First-principles data

Q: What does HSE06 give for Ce₂PuN₂Se₂ [C2/m, monoclinic]?
A: The calculated bandgap is 1.49 eV.